Simulation summary

According to r²SCAN+rVV10 with HSE06 band edges, a TaB2(10-11) (P6/mmm)/CdSe(10-10) (P63mc) stack, fit 3 (remark: this method failed a lab check: a barrier's change between two metals on one substrate) has an Ec − EF at the interface of -0.0593 eV and an EF − Ev at the interface of 1.52 eV. According to r²SCAN+rVV10, an Ir(110) (Fm-3m)/CuGaSe2(110) (I-42d) stack has a smallest cross-interface atomic separation of 2.37 Å and an interface dipole of 0.233 eV.